{"compound": "Bi(0001)/ML SnSe2 contact", "method": "r²SCAN+rVV10 with HSE06 band edges", "remark": "this method failed a lab check: a barrier's change between two contacts, against spectra", "electron injection barrier [eV]": 0.104, "hole injection barrier [eV]": 1.331}
{"compound": "TaRu(101) [P4/mmm]/Ba2ZrO4(001) [I4/mmm] junction", "method": "r²SCAN+rVV10", "remark": "this method failed a lab check: work of separation", "work of separation per unit area [J m⁻²]": 1.67}
{"compound": "SiC(110) [F-43m]/CaSe(100) [Fm-3m]", "method": "r²SCAN+rVV10 with HSE06 band edges", "VBO (film − the substrate) [eV]": -0.13, "CBO (film − the substrate) [eV]": -0.76}
{"compound": "Fd-3m MgAl2O4(110) on Pna21 BiInO3(100)", "method": "r²SCAN+rVV10", "work of separation per unit area [J m⁻²]": 2.66, "closest atomic contact across the interface [angstrom]": 1.81, "potential step due to the interface dipole [eV]": 0.09}